Calculated properties

We ran HSE06 hybrid DFT on Cr on Si's site in α-quartz SiO2 [P3221] (charge +1, spin 1/2, about C2 symmetry, nucleus: Cr with 4 O at 1.67 to 1.68 Å, part of the defect and with the most spin) and found that its site spin magnetisation (Voronoi-cell integration) is 0.951 electrons, its s-orbital spin population in the atom's PAW sphere is 0.018 electrons, its l = 1 component of the spin population in the atom's PAW sphere is 0.003 electrons and its atomic d spin population ρ_d (PAW sphere) is 0.945 electrons. We ran r2SCAN on HSE06 geometries on the Ni_{i} defect in 4H-silicon carbide [P63mc, No. 186] (4H polytype, charge +1, spin 1/2, about Cs symmetry, nucleus: C with 4 Si at 1.88 to 1.89 Å, 4.74 Å from the atom with the most spin, mean of 2 alike) and found that its site spin magnetisation (Voronoi-cell integration) is 0.026 electrons. We ran r2SCAN on HSE06 geometries on the As_{O} defect in baddeleyite-type hafnia (charge +2, spin 1/2, on the O site with 3 Hf at a mean 2.08 Å, about C1 symmetry, nucleus: Hf with 6 O at 2.04 to 2.19 Å and 1 As at 2.56 Å, 2.56 Å from the atom with the most spin) (remark: this charge is never the stable one) and found that its site spin magnetisation (Voronoi-cell integration) is 0.052 electrons. When the Sc_{Si} defect in diamond cubic silicon [Fd-3m, No. 227] (charge 0, spin 1/2, about Cs symmetry, nucleus: Si with 4 Si at 2.32 to 2.36 Å, 2.32 Å from the atom with the most spin, mean of 2 alike) is calculated with PBEsol on HSE06 geometries (remark: sensitive to the k-mesh), the site spin magnetisation (Voronoi-cell integration) is 0.018 electrons. We ran DD-PBE0 on HSE06 geometries on the P_{i} defect in ZB indium(III) phosphide (charge 0, spin 1/2, about Cs symmetry, nucleus: P with 4 In at 2.55 to 2.58 Å, 3.4 Å from the atom with the most spin, mean of 2 alike) and found that its site spin magnetisation (Voronoi-cell integration) is 0.022 electrons. When the Ga_{Sn} defect in cassiterite (stannic oxide) (charge +1, spin 1, about C2v symmetry, nucleus: Sn with 6 O at 2.02 to 2.19 Å, 2.19 Å from the atom with the most spin, mean of 2 alike) is calculated with HSE06 hybrid DFT, the site spin magnetisation (Voronoi-cell integration) is -0.006 electrons, the s-orbital spin population in the atom's PAW sphere is -0.003 electrons, the l = 1 component of the spin population in the atom's PAW sphere is -0.006 electrons, the atomic d spin population ρ_d (PAW sphere) is -0.003 electrons and the atomic f spin population ρ_f (PAW sphere) is 0.001 electrons. When B on Ge's site next to interstitial H in zinc-blende SiGe [F-43m] (an ordered alloy, charge -1, spin 1/2, about C3v symmetry, nucleus: Si with 1 B at 2.05 Å and 3 Ge at 2.40 to 2.44 Å, 4.05 Å from the atom with the most spin, mean of 3 alike) is calculated with PBEsol on HSE06 geometries (remark: this charge is never the stable one; probably depends on the cell's size), the site spin magnetisation (Voronoi-cell integration) is 0.009 electrons. We ran HSE06 hybrid DFT on the Mn_{Si} defect in β-silicon nitride (charge -1, spin 2, about Cs symmetry, nucleus: Si with 4 N at 1.69 to 1.74 Å, 3.04 Å from the atom with the most spin) and found that its site spin magnetisation (Voronoi-cell integration) is 0.012 electrons, its s-orbital spin population in the atom's PAW sphere is 0.003 electrons, its l = 1 component of the spin population in the atom's PAW sphere is 0.005 electrons and its atomic d spin population ρ_d (PAW sphere) is 0.003 electrons. When the N_{O} defect in HZO [Pc, No. 7] (polar orthorhombic phase, Hf and Zr in alternate (001) planes, charge 0, spin 1/2, on the O site with 2 Hf and 1 Zr at a mean 2.11 Å, about C1 symmetry, nucleus: Hf with 1 N at 2.10 Å and 6 O at 2.11 to 2.24 Å, 2.1 Å from the atom with the most spin) is calculated with r2SCAN on HSE06 geometries (remark: this charge is never the stable one), the site spin magnetisation (Voronoi-cell integration) is -0.005 electrons. When a vacancy of Hf in HfSiO4 [I41/amd] (charge +2, spin 1, about C2 symmetry, nucleus: Hf with 8 O at 2.04 to 2.39 Å, 2.34 Å from the atom with the most spin, mean of 2 alike) is calculated with HSE06 hybrid DFT (remark: the state is in doubt), the site spin magnetisation (Voronoi-cell integration) is -0.010 electrons, the l = 1 component of the spin population in the atom's PAW sphere is -0.001 electrons and the atomic d spin population ρ_d (PAW sphere) is -0.009 electrons. When the H_{i} defect in zinc-blende gallium(III) phosphide (charge 0, spin 1/2, about C3v symmetry, nucleus: Ga with 4 P at 2.35 to 2.38 Å and 1 H at 2.53 Å, 3.9 Å from the atom with the most spin, mean of 3 alike) is calculated with r2SCAN on HSE06 geometries (remark: this charge is never the stable one), the site spin magnetisation (Voronoi-cell integration) is 0.033 electrons.